First-principles data

At the HSE06@PBE level, the (010) surface of ordered Ga₀.₈Al₀.₂As (Cm, No. 8) (6.0 Å film) shows an electron affinity of 4.64 eV.
At the r²SCAN level, a neutral vacancy on the carbon sublattice in TiNb₃C₂N₂ (P6̄m2, No. 187) (32-atom cell) shows a density of states within about 0.4 eV of the Fermi energy of 0.440 states/eV per atom.
At the r²SCAN level, the neutral vacancy in hcp Ti (36-atom cell) shows a mean radial shift ⟨Δr⟩ of the defect's first neighbours (negative if inward) of -0.016 Å and a largest host-atom relaxation distance of 0.044 Å.
At the GGA-PBE level, hafnium niobium carbide (Hf₅NbC₆) (C2/m, No. 12) shows an average nearest-neighbor distance around Hf (CN = 6) of 2.313 Å.
According to optB88-vdW, a tellurium substitutional on selenium (site 3 of 3) in ordered WS₀.₅Se₁.₅ (P6̄m2, No. 187) (1 in 18) (remark: doubtful) has a theoretical max. energy gap near EF of 0.486 eV.
According to GGA-PBE, a sheet of ordered PbSe₀.₂₅S₀.₇₅ (remark: doubtful: the cell and its end members may not have kept one structure) has an E_mix (reference: PbSe and PbS sheets of the same type) of 0.118 meV per atom.
At the GGA-PBEsol level, Sn2GeSiO8 (P2) shows a unit-cell edge length a of 4.518 Å, a cell parameter along the b axis of 5.458 Å and a unit-cell parameter c of 4.921 Å.
According to GGA-PBEsol, a neutral germanium-on-tin antisite defect in GeSiCSn (P3m1, No. 156) (36-atom cell) has a density of states within about 0.4 eV of the Fermi energy of 0.105 states/eV per atom.
At the GGA-PBEsol level, a nitrogen substitutional on oxygen (site 4 of 6) in SbTiNbO₆ (P1̄, No. 2) (8.33% N) shows a cell spin magnetic moment of 1 μ_B and a largest single-site spin moment (m_max) of 0.496 μ_B.
At the GGA-PBEsol level, cobalt nickel silicide (CoNiSi₂) (Pmc2₁, No. 26) shows an average volume per atom of 11.6 Å³ per atom.
According to GGA-PBE, a neutral vacancy on the nitrogen sublattice (next to 1 Ga and 3 In) in indium gallium aluminum nitride (In₄Ga₃AlN₈) (P4̄, No. 81) (32-atom cell) has a mean radial shift ⟨Δr⟩ of the defect's first neighbours (negative if inward) of -0.027 Å and a largest host-atom relaxation distance of 0.217 Å.
At the HSE03 level, the (10-10) surface of 4H-SiC (P63mc) (10.7 Å film, hydrogen-capped) shows an electron affinity of 2.16 eV.